{"formula": "Sc3IrGa2Al3", "sg": "P-62m, #189", "xc": "HSE06", "remark": "doubtful: it includes the strain energy of another functional's geometry", "formation energy per atom [eV/atom]": -0.91}